According to ωB97M-V/SMD//B3LYP-D4, the first transition state in the aqueous cleavage of the Si-Ge bond of Si(GeH3)(OH)2-GeH3 (a cluster model of SiGe) by OH⁻ with N(CH3)4⁺ (3 further explicit waters, etchant at 1 mol/L, its parts already together, associative path; at this point: Si-O forms) has a Wiberg bond order between the central Si and the leaving Ge of 0.85, an IAO net charge q(Si) of the central atom of 1.19 e, a leaving-germanium IAO charge of 0.10 e and a Wiberg bond order of the Si–O bond being formed of 0.17.